First-principles data

1. 2×1-reconstructed (100) face of silicon with one hydrogen atom chemisorbed on every dimer atom, band of the umbrella of CH3 bonded to C (4 modes per cell) at the reacting site after the step Si-H* + Ir(acac)3 → Si-Ir(acac)2* + Hacac, A_cell = 1.2 nm²: rev-vdW-DF2 (remark: the product may have lower forms) intensity-weighted centroid of the harmonic frequencies 1342 cm-1
2. clean Ru(0001) surface, band of the symmetric Ru-C stretch of CH3 bonded to three Ru (one mode per cell) at the reacting site after the step OMe* → O* + CH3* (earlier: OMe is adsorbed alone), A_cell = 1.0 nm²: r2SCAN+rVV10 (remark: such values missed their lab check in r2SCAN+rVV10; the product may have lower forms) vibrational frequency in the harmonic approximation 388 cm-1, harmonic freq. (deuterated, H → D) 363 cm-1
3. amorphous SiO2 with 4.1 OH per nm², band of the Si-O stretch of OH bonded to Si (the lower in wavenumber of 2 such; one mode per cell) at the reacting site before the step O-H* + O-Hf(C5H5)(NMe2)2* → (O)2Hf(C5H5)(NMe2)* + HNMe2 (earlier: HfCp(NMe2)3 binds at O-H and loses NMe2 as HNMe2), 1.5 nm² cell: r2SCAN+rVV10 (remark: such values missed their lab check in r2SCAN+rVV10; one small patch, and a learned potential made the glass) vibrational frequency in the harmonic approximation 925 cm-1, harmonic freq. (deuterated, H → D) 923 cm-1
4. hydroxylated monoclinic HfO2(-111), with 2.3 terminal OH and 2.3 bridging OH per nm², band of the Mo-Cl stretch of Cl bonded to Mo (mixed with the Hf-O stretch of O bonded to Hf and Mo; one mode per cell) at the reacting site before the step O-H* + O-MoO2Cl* → (O)2MoO2* + HCl (earlier: MoO2Cl2 binds at O-H and loses Cl as HCl), 1.3 nm² cell: r2SCAN+rVV10 (remark: such values missed their lab check in r2SCAN+rVV10; other bonds also changed, which the equation doesn't show) vibrational frequency in the harmonic approximation 409 cm-1, harmonic freq. (deuterated, H → D) 408 cm-1
5. β-Si3N4(0001) surface terminated with 6.0 NH2 and 6.0 NH per nm², band of the rock of CH3 bonded to N (mixed with the antisymmetric N-C stretch of CH3 bonded to N; the lower in wavenumber of 2 such; 10 modes per cell) at the reacting site after the step N-H* + Hf(NMe2)4 → N-Hf(NMe2)3* + HNMe2, A_cell = 1.5 nm²: DFT (PBEsol) (remark: such values missed their lab check in r2SCAN+rVV10; the product may have lower forms) intensity-weighted centroid of the harmonic frequencies 1088 cm-1
6. monoclinic Ga2O3, Ge–O complex (Ge(Ga)–O(i)), charge +1, at a 6-fold site of Ga and a 3-fold site of O, C1 symmetry, local vibrational mode: the only one, mainly a stretch of O-O: RPBE at r2SCAN's lattice (remark: its lab check passed, but had no case like this) vibrational frequency in the harmonic approximation 1007 cm-1
7. hexagonal La2O3 (P-3m1, No. 164), Al–N complex (Al(La)–N(O)), charge +4, at a 4-fold site of O, C1 symmetry, local vibrational mode: the 3rd highest of 6, mainly a stretch of O-Al: DFT (r2SCAN) (remark: its lab check passed, but had no case like this) vibrational frequency in the harmonic approximation 769 cm-1, harmonic wavenumber after ¹⁶O → ¹⁸O isotopic substitution of one oxygen atom 1.75 Å from the defect's aluminum 753 cm-1
8. clean Mo(110) surface, band of the skeletal bend at C bonded to two C, Mo and N (mixed with the Mo-C stretch of C bonded to two C, Mo and N; the highest in wavenumber of 3 such; one mode per cell) at the reacting site after the step aniline → NHPh* + H* (aniline dissociates at a bond to H), A_cell = 1.1 nm²: rev-vdW-DF2 (remark: such values missed their lab check in r2SCAN+rVV10; the product may have lower forms) vibrational frequency in the harmonic approximation 606 cm-1
9. 4H-SiC (P63mc, No. 186), Mg replacing Si, 4H polytype, charge +1, C3v symmetry, local vibrational mode: the 3rd highest of 3, mostly of atoms other than the defect's Mg, in a phonon gap: RPBE at r2SCAN's lattice (remark: its lab check passed, but had no case like this) vibrational frequency in the harmonic approximation 639 cm-1
10. Ge(111) with 100% of its topmost atoms present as Ge–H (one H each), band of the antisymmetric C-H stretch of CH3 bonded to Si (6 modes per cell) at the reacting site after the step Ge-H* + SiMe3(NMe2) → Ge-SiMe3* + HNMe2, A_cell = 1.2 nm²: DFT (PBEsol) (remark: the product may have lower forms) intensity-weighted centroid of the harmonic frequencies 3026 cm-1
11. GaN(0001), with three Cl for every four top Ga atoms, band of the Ga-Cl stretch of Cl bonded to Ga (3 modes per cell), A_cell = 1.0 nm²: DFT (PBEsol) (remark: the slab has an unscreened polarization field; less sure, as it couples to atoms that were held) intensity-weighted centroid of the harmonic frequencies 396 cm-1
12. clean Al(111) surface, band of the rock of CH3 bonded to Si (the highest in wavenumber of 3 such; 3 modes per cell) at the reacting site after the step SiMe3(NMe2) → SiMe3* + NMe2*, A_cell = 1.1 nm²: DFT (PBEsol) (remark: such values missed their lab check in r2SCAN+rVV10; the product may have lower forms) intensity-weighted centroid of the harmonic frequencies 792 cm-1
13. amorphous InGaZnO4 with 6.9 OH per nm², band of the bend of OH bonded to Ga (the higher in wavenumber of 2 such; one mode per cell) at the reacting site before the step O-H* + Si(OEt)4 → O-Si(OEt)3* + EtOH, 1.2 nm² cell: r2SCAN+rVV10 (remark: such values missed their lab check in r2SCAN+rVV10; one small patch, and a learned potential made the glass) vibrational frequency in the harmonic approximation 987 cm-1, harmonic freq. (deuterated, H → D) 732 cm-1
14. zinc-blende AlAs (F-43m), interstitial H next to interstitial H, charge 0, nearly D2d symmetry, local vibrational mode: the 3rd highest of 3, mainly a rattling of the whole H2 molecule: HSE06 at r2SCAN's lattice harmonic wavenumber for a supercell of 64 lattice sites with single-k-point sampling 553 cm-1
15. hafnon (HfSiO4), B–Ti complex (B(Si)–Ti(Hf)), charge -1, C2v symmetry, local vibrational mode: the 3rd highest of 4, in a phonon gap: HSE06 at r2SCAN's lattice (remark: its lab check passed, but had no case like this) vibrational frequency in the harmonic approximation 790 cm-1
16. clean Ir(111) surface, band of the skeletal bend at Si bonded to three F and Ir (mixed with the Ir-Si stretch of Si bonded to three F and Ir; the higher in wavenumber of 2 such; one mode per cell) at the reacting site before the step F* + SiF3* → SiF4 (earlier: SiF4 dissociates at its bond to F), A_cell = 1.0 nm²: rev-vdW-DF2 (remark: such values missed their lab check in r2SCAN+rVV10) vibrational frequency in the harmonic approximation 435 cm-1
17. zinc-blende GaP (F-43m, No. 216), H interstitial, charge +1, C3v symmetry, local vibrational mode: the 4th highest of 4, mostly of atoms other than the defect's H, in a phonon gap: DFT (r2SCAN) (remark: its lab check passed, but had no case like this) vibrational frequency in the harmonic approximation 287 cm-1
18. argutite (GeO2), Al–H complex (Al(Ge)–H(i)), charge 0, C1 symmetry, local vibrational mode: the 3rd highest of 4, a bend or wag of H across its bond to O: RPBE at r2SCAN's lattice (remark: may lie within the host's longitudinal optical band) vibrational frequency in the harmonic approximation 886 cm-1